- NbRh (space group P4/mmm), (110) surface, 10.0 Å film: r2SCAN+rVV10 (remark: doubtful: it includes the strain energy of another functional's geometry) surface energy 2.92 J m-2
- orthorhombic PtSi (space group Pnma), (010) surface, 3.6 Å film: r2SCAN+rVV10 (remark: doubtful: it includes the strain energy of another functional's geometry) surface energy 1.46 J m-2